Computed values

formula	space group	method	result
triclinic Bi₃Te₂Cl₁₀	No. 2	r²SCAN+rVV10	average QTAIM atomic volume of Bi 20.5 Å3; average QTAIM atomic volume of Te 35.7 Å3; average QTAIM atomic volume of Cl 29.7 Å3
LaNi2B	P6222	r2SCAN	bulk modulus B_0 127 GPa
MnRh7	Fm-3m	r2SCAN	average Bader charge of Mn 0.94 e; average Bader charge of Rh -0.13 e
orthorhombic Pb₂Cs₂Br₅F	No. 38	r²SCAN shifted to the HSE06 gap with spin–orbit coupling	refractive index along the a axis at 589 nm 2.49; refractive index n along [010] at λ = 589 nm 2.02; refractive index n in the crystallographic c direction at λ = 589 nm 2.41
orthorhombic Mg-Ti compound Mg₅Ti	No. 51	r2SCAN	ħω_p 3.09 eV; root mean square (RMS) electron velocity on the Fermi surface 4.63 ×10⁵ m/s; bulk resistivity × electron mean free path 26.2 ×10⁻¹⁶ Ω m²; lowest free-carrier plasma energy 2.30 eV; highest plasma frequency ω_p in any direction 3.47 eV; product of resistivity and electron mean free path along the most favourable axis 21.3 ×10⁻¹⁶ Ω m²
Cs2LiMnS4	Fddd	r²SCAN+rVV10	energy above hull (E_hull) 92 meV atom⁻¹; E_coh 3.50 eV/atom; crystal density 3.27 g/cm³
Ca4AsP2	I-42d	r2SCAN	ε_2^inter(3 eV) 8.4; ε_2^inter(5 eV) 8.6
Sc3HfFe8	R3m	r2SCAN	size of the spin moment per scandium atom with spin-orbit interaction included 0.70 μB; size of the spin moment per hafnium atom with spin-orbit interaction included 0.74 μB; size of the spin moment per iron atom with spin-orbit interaction included 2.46 μB; net spin moment μ_S from a spin-orbit calculation 13.66 μB per formula unit